DFT results

[rMS-RPBEl] ScIn3GaN5 (R3m), (11-20) surface, 5.2 Å film: calculated energy gap = 0.80 eV
[r2SCAN meta-GGA] Ru4NiAl5 (C2/m): mean bond length at the Al site for 8-fold coordination = 2.564 Å
[optB86b-vdW] ordered GeS0.25Te0.75 (Cm, no. 8), neutral interstitial O atom (O_i), 32-atom cell, chemical potentials of the pure elements (remark: doubtful: it includes the strain energy of another functional's geometry): energy of formation = -0.87 eV
[WC] Ag2Cr2SiS6 (C2/m), (010) surface, 10.2 Å film (remark: not the ground state): ionization potential = 4.99 eV
[BEEF-vdW] Pt2Ni3Al5 intermetallic (P4/mmm, no. 123), (101) surface, thickness t = 11.6 Å (remark: doubtful: it includes the strain energy of another functional's geometry): surface formation energy = 2.03 J/m²
[evGW@r2SCAN] ordered Hg0.2Zn0.8S (I-4, no. 82), neutral interstitial Zn (Zn_i), 40 atoms per supercell (remark: doubtful): calculated largest spacing between adjacent energy levels near the Fermi level = 1.803 eV
[DFT-LDA] SbS (P-3m1), neutral S-on-Sb antisite (site 3 of 3), 36-atom cell (remark: doubtful): M_tot per cell = 0.000 μB, largest on-site spin moment = 0.000 μB
[HSE06 hybrid DFT] CdZnSi2As4 (I-4), Ag substituting for Cd, 1 in 5 (remark: doubtful: it includes the strain energy of another functional's geometry): substitution energy E_sub = 1.41 eV
[r2SCAN+rVV10] tantalum ruthenium cobalt silicide Ta2RuCoSi2 (R-3m, no. 166), (11-20) surface, thickness t = 7.8 Å: surface formation energy = 2.35 J/m²
[HSE06 hybrid DFT] magnesium chromium telluride MgCr2Te4 (I41/amd, no. 141), Co at the Cr position (CoCr), on 1 of 8 sublattice sites: calculated largest spacing between adjacent energy levels near the Fermi level = 0.470 eV, calculated E_gap (HOMO-LUMO) = 0.470 eV, M_tot per cell = 21 μB, largest on-site spin moment = 3.365 μB
[DFT-LDA] Ga3AlP3As (Pmm2): calculated largest spacing between adjacent energy levels near the Fermi level = 1.315 eV, calculated E_gap (HOMO-LUMO) = 1.315 eV
[HSE06 hybrid DFT] B20 AlPt (P213, no. 198), Mo at the Al position (MoAl), on 1 of 16 sublattice sites: average DOS within approximately ±0.4 eV of the Fermi level = 0.176 states/eV per atom, spin polarization P close to the Fermi level = 34.87 %, largest on-site spin moment = 1.540 μB
[DFT (PBEsol)] YbCuSb (Cmc21), Sn substituting for Sb, 1 in 8 (remark: doubtful): average DOS within approximately ±0.4 eV of the Fermi level = 4.782 states/eV per atom
[MACE-MPA-0 (machine-learned potential)] MgLaPt intermetallic (P4/nmm, no. 129), (100) surface, thickness t = 6.3 Å: surface formation energy = 0.86 J/m²
[DFT (PBEsol)] rhombohedral barium titanium oxide, Cr at the Ti position (CrTi), with 11.1% chromium: M_tot per cell = 2 μB, largest on-site spin moment = 1.605 μB
[HSE06 hybrid DFT] ordered Cd0.25Hg0.75Te (R3m, no. 160), (11-20) surface, thickness t = 9.2 Å (remark: doubtful: the cells may differ in a second way, such as a distortion that only some of them made, so their differences needn't come from the stated change): calculated energy gap = 1.49 eV
[AM05] potassium ruthenium oxide KRuO3 (R-3m, no. 166), (10-11) surface, thickness t = 13.4 Å: average DOS within approximately ±0.2 eV of the Fermi level = 0.515 states/eV per atom
[DFT (PBEsol)] FeCo5Zn2 intermetallic (I4/mmm, no. 139), (100) surface, thickness t = 3.9 Å: calculated energy gap = 0.00 eV
[MACE-MPA-0 (machine-learned potential)] TiPtSi (P63mc), neutral Ti-on-Si antisite, 36-atom cell, from the pure elements: energy of formation = 1.53 eV
[HSE12] TiHf3C2S2 (P3m1, no. 156), B at the C position (BC) (next to 3 Hf and 3 Ti), on 1 of 8 sublattice sites: average DOS within approximately ±0.4 eV of the Fermi level = 0.156 states/eV per atom
[r2SCAN meta-GGA] In7P5Sb2 (P1, no. 1), Ru at the In position (RuIn) (site 1 of 7), on 1 of 14 sublattice sites: a-axis lattice constant = 4.295 Å, lattice parameter b = 7.374 Å, length of lattice vector c = 12.75 Å, mean dopant-site bond length (CN = 4) = 2.401 Å, ΔV_atom/V_atom = -2.561 %
[HSE06 hybrid DFT] ordered ZrIn0.5Al0.5 (I4/mmm, no. 139), (100) surface, thickness t = 8.6 Å (remark: doubtful: it includes the strain energy of another functional's geometry): surface formation energy = 1.51 J/m²
[DFT (PBEsol)] Ag2Al intermetallic (P-62m, no. 189), neutral interstitial Al (Al_i), 27 atoms per supercell: average DOS within approximately ±0.4 eV of the Fermi level = 0.251 states/eV per atom
[r2SCAN meta-GGA] zirconium selenide Zr5Se4 (I4/m, no. 87): average DOS within approximately ±0.4 eV of the Fermi level = 0.620 states/eV per atom
[vdW-DF3-opt1] Ge2SbS3 (P21/m, no. 11), atomically thin sheet, 2L: work function Φ = 5.30 eV
[r2SCAN meta-GGA] Mg5Hf3 (P4/mmm), (110) surface, 6.6 Å film: mean NN distance = 3.074 Å, separation of the film's two opposite outermost atomic planes = 4.433 Å, min. internuclear distance = 2.999 Å
[DFT (PBEsol)] magnesium lead manganese oxide Mg2PbMnO6 (R3, no. 146): magnetization M = 0.30 μB per atom
[DD-RSH-CAM] lithium copper indium sulfide LiCuIn2S4 (I-4, no. 82): calculated largest spacing between adjacent energy levels near the Fermi level = 2.605 eV, calculated E_gap (HOMO-LUMO) = 2.605 eV
[r2SCAN meta-GGA] copper zirconium sulfide Cu2ZrS3 (C2/m, no. 12), (100) surface, thickness t = 9.1 Å: ionization potential = 5.12 eV
[DFT (PBEsol)] Y8ZnAl2 intermetallic (C2/m, no. 12): average DOS within approximately ±0.4 eV of the Fermi level = 1.060 states/eV per atom, Voigt–Reuss–Hill shear modulus = 23.82 GPa, aggregate Young's modulus Y (VRH) = 61.82 GPa, Voigt-Reuss-Hill Poisson ratio ν_VRH = 0.298, longitudinal sound velocity v_l (polycrystalline) = 4.195 km s⁻¹, v_t (polycrystal) = 2.251 km s⁻¹
[HSE06 hybrid DFT] sodium aluminum lead oxide NaAlPb2O6 (R3, no. 146), neutral Na antisite on the Al site (NaAl), 40 atoms per supercell: calculated E_gap (HOMO-LUMO) = 1.623 eV, M_tot per cell = 2 μB, largest on-site spin moment = 0.545 μB
[HSE06 hybrid DFT] LiGeBiTe3 (P3m1), Pb substituting for Bi, 1 in 4: calculated largest spacing between adjacent energy levels near the Fermi level = 1.278 eV, calculated E_gap (HOMO-LUMO) = 0.000 eV